DFT results

crystal	symmetry	case	method	remark	lowest stable charge state q [e]
rhombohedral MoS2	-	B_{i} defect	r2SCAN+rVV10 with HSE06 band edges	a lower state may be missing; a charge may not be stable	-2
Ga3AlP4	P-43m	Cr on Al's site, an ordered alloy	HSE06	a charge may not be stable; this method missed its lab check	-2
ordered AlSb0.75As0.25	P-43m	F_{As} defect, alloy with an ordered atomic arrangement	r2SCAN+rVV10 with HSE06 band edges	a charge may not be stable; a further charge may be stable	-2
ordered Mg0.75Cd0.25Te	P-43m	Er_{Mg} defect, alloy with an ordered atomic arrangement	r2SCAN+rVV10 with HSE06 band edges	this method missed its lab check	-1
ordered In0.25Al0.75P	P-43m	Mo_{Al} defect, alloy with an ordered atomic arrangement	r2SCAN with HSE06 band edges	a further charge may be stable	-1
ferroelectric LiTaO3	R3c	Au_{Ta} defect	HSE06	-	-4
zinc-blende CdTe	F-43m	interstitial Si	DD-RSH-CAM	a lower state may be missing; this method missed its lab check	0.00
ordered Ga0.5Al0.5Sb	P-4m2	Cr_{Al} defect, alloy with an ordered atomic arrangement	r2SCAN+rVV10 with HSE06 band edges	a charge may not be stable; a further charge may be stable; this method missed its lab check	-2
MgZnO2	Pmc21	interstitial Ru, an ordered alloy	DD-RSH-CAM	a lower state may be missing; this method missed its lab check	0.00
fluorite CaF2	-	Au_{i} defect	r2SCAN with HSE06 band edges	a lower state may be missing; the guest may have taken a host atom's site; a further charge may be stable	-1
Si2CN4	Aea2	Al on C's site	HSE06	the carriers may be the host's own; a charge may not be stable; a further charge may be stable; not checked against measurements	-3
ordered Hf0.5Zr0.5O2	P21	Pd_{Zr} defect, alloy with an ordered atomic arrangement	r2SCAN with HSE06 band edges	a further charge may be stable	-4
α-BeO	-	Au_{i} defect	DD-RSH-CAM	a lower state may be missing; the carriers may be the host's own; a further charge may be stable; the guest may have taken a host atom's site; this method missed its lab check	-1
ScAl7N8	Cm	Pt on Sc's site, an ordered alloy	r2SCAN with HSE06 band edges	a further charge may be stable	-3